Computed values

rhombohedral Mg2PbHg4Se7 (R3m, rhombohedral), 1 GPa by HSE06 hybrid DFT -> (V − V_0)/V_0 -2.032 %
tetragonal Sc3RhCo2 (I4/mmm, tetragonal), ordering with I4/mmm symmetry, 56% of pairs unlike by PET-OMat-S (machine-learned potential) -> configurational energy (P4/mmm ordering taken as zero) 6.929 meV per atom